DFT results

1. amorphous SiO2 surface carrying 4.1 × 10¹⁴ OH/cm², band of the Si-O stretch of OH bonded to Hf and Si (one mode per cell) at the reacting site before the step O-H* + O-Hf(OMe)3* → (O)2Hf(OMe)2* + MeOH (earlier: Hf(OMe)4 monomer binds at O-H and loses OMe as MeOH), 1.5 nm² surface cell: PBEsol (remark: not checked against measurements; one small patch, and a learned potential made the glass; rough, from few k-points) IR band intensity per simulation cell (sum over both field directions parallel to the surface) 170 km/mol
2. hydroxylated α-Al2O3(0001), with 15.3 bridging OH per nm², band of the O-H stretch of OH bonded to Hf (one mode per cell) at the reacting site after the step O-H* + O-Hf(OH)3* → (O)2Hf(OH)2* + H2O (earlier: HfCl4 binds at O-H and loses Cl as HCl, then H2O replaces the grafted group's Cl with OH, releasing HCl (three times)), 1.4 nm² cell: PBEsol (remark: not checked against measurements; the product may have lower forms) per-cell infrared absorption intensity for light polarized normal to the surface 52 km/mol
3. amorphous InGaZnO4 with 6.9 OH per nm², band of the rock of CH3 bonded to N (the 2nd highest in wavenumber of 4 such; one mode per cell) at the reacting site before the step O-H* + O-SiMe2(NMe2)* → (O)2SiMe2* + HNMe2 (earlier: SiMe2(NMe2)2 binds at O-H and loses NMe2 as HNMe2), 1.2 nm² cell: rev-vdW-DF2 (remark: not checked against measurements; one small patch, and a learned potential made the glass) per-cell infrared absorption intensity for light polarized normal to the surface 3.4 km/mol
4. otherwise H-covered Si(111), band of the Si-H stretch of SiH bonded to three Si (2 modes per cell) at the reacting site after the step B2H6(g) → BH3* + BH3(g) (at two neighbouring top atoms (bare Si and bare Si)), 1.2 nm² cell: rev-vdW-DF2 (remark: not checked against measurements; the product may have lower forms) per-cell infrared absorption intensity for light polarized normal to the surface 9.4 km/mol
5. bare Ru(0001) surface, band of the bend of SiH bonded to three Ru (mixed with the wag of H bonded to Ru and Si; antisymmetric stretch of H bonded to Ru and Si; the 3rd highest in wavenumber of 3 such; one mode per cell) at the reacting site before the step Cl* + SiH3* → SiH3Cl (earlier: SiH3Cl dissociates at its bond to Cl), 1.0 nm² surface cell: r2SCAN+rVV10 (remark: not checked against measurements) per-cell infrared absorption intensity for light polarized normal to the surface 0.9 km/mol
6. bare Mo(110) surface, band of the rock of CH2 bonded to C and three Mo (one mode per cell) at the reacting site after the step ZnEt2 → ZnEt* + Et*, 1.1 nm² surface cell: r2SCAN+rVV10 (remark: not checked against measurements; the product may have lower forms) per-cell infrared absorption intensity for light polarized normal to the surface 0.0 km/mol
7. adsorbate-free β-Si3N4(0001) surface, band of the C-H stretch of CH3 bonded to two Si (the 3rd highest in wavenumber of 3 such; one mode per cell) at the reacting site after the step SiMe3(NMe2) → SiMe3* + NMe2*, 1.5 nm² surface cell: PBEsol (remark: not checked against measurements; the product may have lower forms; rough, from few k-points) IR band intensity per simulation cell (sum over both field directions parallel to the surface) 1500 km/mol
8. hydroxylated monoclinic HfO2(-111) with terminal and bridging OH densities of 2.3 and 2.3 nm⁻² respectively, band of the Hf-O stretch of OH bonded to Hf and Zn (one mode per cell) at the reacting site after the step O-H* + ZnEt2 → O-ZnEt* + C2H6, 1.3 nm² surface cell: r2SCAN+rVV10 (remark: not checked against measurements; the product may have lower forms) per-cell infrared absorption intensity for light polarized normal to the surface 17 km/mol